{"compound": "ZrTiN2 (zirconium titanium nitride)", "space_group": "P4/mmm", "method": "PET-OMat-S (machine-learned potential)", "energy relative to the P-6m2 structure [meV/atom]": -68.05}
{"compound": "ruthenium monoboride", "space_group": "Immm", "method": "HSE06", "remark": "doubtful: it includes the strain energy of another functional's geometry", "energy relative to the P-6m2 structure [meV/atom]": 21.14}